With r2SCAN+rVV10, we obtain for C₁₃H₂₀O₅ (#4) an electron mass (along b) of 20 m_e and an electron mass (along c) of 26 m_e.

Calculations on HgI₃ (#5) with r2SCAN+rVV10 yield an electron mass (at 4° from the normal to the bc plane) of 0.25 m_e, an electron mass (along b) of 1.3 m_e and an electron mass (at 4° from c) of 1.3 m_e.

With r2SCAN+rVV10, we obtain for Na4HgBi2 (R-3m) an electron mass (in the ab plane) of 0.19 m_e and an electron mass (along c) of 0.092 m_e.

Calculations on Sr4GeS5 (I4) with r2SCAN+rVV10 yield an electron mass (in the ab plane) of 0.38 m_e and an electron mass (along c) of 0.78 m_e.

Calculations on Ba₂ErInS₅ (#36) with r2SCAN+rVV10 yield an electron mass (along a) of 0.23 m_e, an electron mass (along c) of 0.39 m_e and an electron mass (along b) of 0.66 m_e.

With r2SCAN+rVV10, we obtain for Tl₄PuSe₄ (#12) an electron mass (along b) of 4.2 m_e, an electron mass (at 19° from the normal to the bc plane) of 6.2 m_e and an electron mass (at 19° from c) of 21 m_e.

Calculations on Bi₂Cu(SeO₃)₄ (#14) with r²SCAN yield an electron mass (at 3° from a) of 8.0 m_e.

Calculations on TlBaBr₃ (#63) with r2SCAN+rVV10 yield an electron mass (along a) of 0.53 m_e, an electron mass (along c) of 0.64 m_e and an electron mass (along b) of 0.67 m_e.

With r2SCAN+rVV10, we obtain for AgInBr₄ (#112) an electron mass (in the ab plane) of 0.41 m_e and an electron mass (along c) of 0.44 m_e.

Calculations on BiInAl₂S₆ (#15) with r²SCAN yield an electron mass (at 17° from [10−1]) of 0.51 m_e, an electron mass (at 18° from [101]) of 1.1 m_e and an electron mass (along b) of 1.5 m_e.

With r2SCAN+rVV10, we obtain for Tl₅US₅ (#12) an electron mass (along b) of 1.5 m_e, an electron mass (along a) of 8.4 m_e and an electron mass (normal to the ab plane) of 32 m_e.

Calculations on Na3Tl3HgBr8 (R-3m) with r2SCAN+rVV10 yield an electron mass (in the ab plane) of 0.69 m_e and an electron mass (along c) of 1.3 m_e.